Computed values

When a Ga atom (neighbours O at 1.82, 1.84 and 1.94 Å; H at 1.56 Å; nearest metal In at 3.05 Å; 1.56 Å from the defect) at interstitial H (charge -1; as H on metal; nearest metals Ga at 1.6 Å, Ga at 2.1 Å, Ga at 3.1 Å, In at 3.2 Å and In at 3.2 Å) in amorphous phase of In-Ga-Zn-O with 3:1:1 cation stoichiometry is calculated with LAK on r²SCAN geometries (remark: such values missed their lab check; a learned potential made the glass; usually not the lowest form at this charge), the ⁷¹Ga quadrupolar coupling constant C_Q is 24.5 MHz and the electric field gradient asymmetry parameter is 0.58.
We ran LAK on r²SCAN geometries on a Ga atom (bonded to 4 O; 3.60 Å from the defect) at interstitial H (charge +1; as a hydroxyl; nearest metals Ga at 2.6 Å, In at 2.8 Å, Ga at 2.9 Å, Zn at 3.0 Å and Zn at 3.4 Å) in amorphous InGaZnO4 of low density (4.75 g/cm³) (remark: such values missed their lab check; a learned potential made the glass; the sign means little, as η is near 1) and found that its ⁷¹Ga quadrupolar coupling constant C_Q is 14.4 MHz.
We ran HSE06 on r²SCAN geometries on a Ga atom (bonded to 4 O; to 5 O without the defect; 3.54 Å from the defect) at an O vacancy (charge +2; the missing O was bonded to 2 In and 1 Ga; nearest metals Ga at 1.8 Å, In at 2.5 Å, In at 2.6 Å, In at 2.9 Å and In at 3.4 Å) in indium gallium oxide (amorphous, 2 In per 1 Ga) (remark: such values missed their lab check; a learned potential made the glass; includes a lasting rearrangement of the glass) and found that its ⁷¹Ga quadrupolar coupling constant C_Q is 19.1 MHz.
When a Ga atom (bonded to 4 O at 1.85 to 1.94 Å) in gallium zinc oxide (amorphous, 1 Ga per 1 Zn) (quenched, defect-free, sample ID 1) is calculated with LAK on r²SCAN geometries (remark: such values missed their lab check; a learned potential made the glass), the ⁷¹Ga quadrupolar coupling constant C_Q is 20.2 MHz.
We ran DFT (r2SCAN) on a Ga atom (bonded to 5 O at 1.86 to 2.02 Å) in gallium zinc oxide (amorphous, 5 Ga per 1 Zn) (quenched, defect-free, sample ID 1) (remark: such values missed their lab check; a learned potential made the glass) and found that its ⁷¹Ga quadrupolar coupling constant C_Q is 15.1 MHz and its electric field gradient asymmetry parameter is 0.62.
When a Ga atom (bonded to 5 O; 3.41 Å from the defect) at interstitial H (charge -1; as a hydroxyl; nearest metals Zn at 2.7 Å, Ga at 2.7 Å, Zn at 2.7 Å, In at 2.8 Å and In at 3.0 Å) in amorphous phase of In-Ga-Zn-O with 4:2:3 cation stoichiometry is calculated with LAK on r²SCAN geometries (remark: such values missed their lab check; a learned potential made the glass; metals trap two of the electrons, and in HSE06 such forms are almost never as stable as charge +1; includes a lasting rearrangement of the glass), the ⁷¹Ga quadrupolar coupling constant C_Q is 20.0 MHz.
We ran LAK on r²SCAN geometries on a Ga atom (bonded to 4 O at 1.84 to 1.90 Å) in amorphous phase of In-Ga-Zn-O with 1:3:6 cation stoichiometry (quenched, defect-free, sample ID 3) (remark: such values missed their lab check; a learned potential made the glass) and found that its ⁷¹Ga quadrupolar coupling constant C_Q is 7.3 MHz.
When a Ga atom (bonded to 5 O; 2.55 Å from the defect) at interstitial H (charge +1; as a hydroxyl; nearest metals Ga at 2.3 Å, Ga at 2.6 Å, Ga at 2.6 Å, Ga at 2.7 Å and Ga at 2.9 Å) in indium gallium oxide (amorphous, 1 In per 5 Ga) is calculated with DFT (r2SCAN) (remark: such values missed their lab check; a learned potential made the glass; the sign means little, as η is near 1), the ⁷¹Ga quadrupolar coupling constant C_Q is 11.2 MHz and the electric field gradient asymmetry parameter is 0.96.